Computed values

According to r2SCAN, Be2SnGeP4 (space group I-4) has a ρ of 3.70 g/cm^3, an E_compound − E_competing phases of 15 meV atom⁻¹ and a cohesive energy of 3.84 eV per atom.
At the r2SCAN level, LaRh2B2 (space group Fddd) shows a ρ of 8.06 g/cm^3, an E_compound − E_competing phases of -9 meV atom⁻¹, a cohesive energy of 6.20 eV per atom and a DOS at the Fermi level of 0.38 per eV per atom.
According to r2SCAN, SnZn₂Se₄ (space group I4̄2m) has a ρ of 5.19 g/cm^3 and a cohesive energy of 2.98 eV per atom.
At the r²SCAN+rVV10 level, Ga2GeO5 (space group P-1) shows a ρ of 5.80 g/cm^3, an E_compound − E_competing phases of 18 meV atom⁻¹ and a cohesive energy of 5.08 eV per atom. Experiment gives Ga2GeO5 (Pnnm) a density of 4.98 g/cm³.
At the r2SCAN level, Hf₂Mg (space group P6₃/mmc) shows a ρ of 9.34 g/cm^3, an E_compound − E_competing phases of 95 meV atom⁻¹, a cohesive energy of 4.77 eV per atom and a DOS at the Fermi level of 0.71 per eV per atom.
At the r2SCAN level, Sr3CaS4 (space group Cmmm) shows a ρ of 3.38 g/cm^3, an E_compound − E_competing phases of 14 meV atom⁻¹ and a cohesive energy of 4.86 eV per atom.
At the r²SCAN+rVV10 level, AgSbTe (space group Pnma) shows a ρ of 6.05 g/cm^3, an E_compound − E_competing phases of 62 meV atom⁻¹, a cohesive energy of 2.82 eV per atom and a DOS at the Fermi level of 0.07 per eV per atom.
According to r2SCAN, AlGeO₃ (space group P3̄1m) has a ρ of 4.21 g/cm^3, an E_compound − E_competing phases of 19 meV atom⁻¹ and a cohesive energy of 5.66 eV per atom.
At the r2SCAN level, GaZn₂LiSe₄ (space group I4̄2m) shows a ρ of 4.74 g/cm^3, an E_compound − E_competing phases of 2 meV atom⁻¹ and a cohesive energy of 3.14 eV per atom.
According to r2SCAN, rocksalt muriate of potash has a ρ of 1.99 g/cm^3, an E_compound − E_competing phases of -341 meV atom⁻¹ and a cohesive energy of 3.31 eV per atom. In experiments on it, the density is 1.9865 g/cm³ and the cohesive energy is 647.67 kJ/mol (enthalpy of atomisation at 298 K).
According to r2SCAN, NiErGeSi₂ (space group Cmmm) has a ρ of 7.18 g/cm^3, an E_compound − E_competing phases of 19 meV atom⁻¹ and a DOS at the Fermi level of 0.23 per eV per atom.
According to r²SCAN+rVV10, AgZn3GaS5 (space group P1) has a ρ of 4.41 g/cm^3, an E_compound − E_competing phases of 13 meV atom⁻¹ and a cohesive energy of 3.48 eV per atom.
According to r2SCAN, Nb₂Ta₃B₆ (space group Cmmm) has a ρ of 11.19 g/cm^3, an E_compound − E_competing phases of 11 meV atom⁻¹, a cohesive energy of 7.56 eV per atom and a DOS at the Fermi level of 0.24 per eV per atom.
According to r2SCAN, GaNiLa (space group Pnma) has a ρ of 7.56 g/cm^3, an E_compound − E_competing phases of 41 meV atom⁻¹, a cohesive energy of 4.38 eV per atom and a DOS at the Fermi level of 0.62 per eV per atom.
At the r²SCAN+U level, SnVO4 (space group Cmmm) shows a ρ of 5.91 g/cm^3 and an E_compound − E_competing phases of 27 meV atom⁻¹.
According to r2SCAN, ZnMg₂Sc (space group I4/mmm) has a ρ of 3.28 g/cm^3, an E_compound − E_competing phases of 10 meV atom⁻¹, a cohesive energy of 2.42 eV per atom and a DOS at the Fermi level of 0.40 per eV per atom.
At the r²SCAN+rVV10 level, Li2SnCl6 (space group P-31m) shows a ρ of 3.03 g/cm^3, an E_compound − E_competing phases of 60 meV atom⁻¹ and a cohesive energy of 3.21 eV per atom.
According to r²SCAN+rVV10, Sn₂Bi₂Te₅ (space group P3̄m1) has a ρ of 7.11 g/cm^3, an E_compound − E_competing phases of 3 meV atom⁻¹ and a cohesive energy of 3.00 eV per atom.
According to r2SCAN, magnesium metagermanate ilmenite has a ρ of 4.96 g/cm^3 and a cohesive energy of 5.16 eV per atom. Measurements on MgGeO3 (R-3) find a density of 4.97 g/cm³ (ilmenite).
According to r2SCAN, MgNa₂GeTe₄ (space group I4̄2m) has a ρ of 4.50 g/cm^3, an E_compound − E_competing phases of 34 meV atom⁻¹ and a cohesive energy of 2.83 eV per atom.
According to r2SCAN, half-Heusler InLiGe has a ρ of 5.12 g/cm^3, an E_compound − E_competing phases of -71 meV atom⁻¹, a cohesive energy of 2.95 eV per atom and a DOS at the Fermi level of 0.00 per eV per atom.
According to r2SCAN, Ga₂AgTb (space group Cmcm) has a ρ of 8.72 g/cm^3, an E_compound − E_competing phases of 58 meV atom⁻¹ and a DOS at the Fermi level of 0.36 per eV per atom.
At the r2SCAN level, Si2BP (space group Pmm2) shows a ρ of 2.61 g/cm^3, an E_compound − E_competing phases of 187 meV atom⁻¹ and a cohesive energy of 4.78 eV per atom.
At the r2SCAN level, PbNi₂Ge (space group Pbcm) shows a ρ of 10.32 g/cm^3, an E_compound − E_competing phases of 118 meV atom⁻¹, a cohesive energy of 4.08 eV per atom and a DOS at the Fermi level of 0.58 per eV per atom.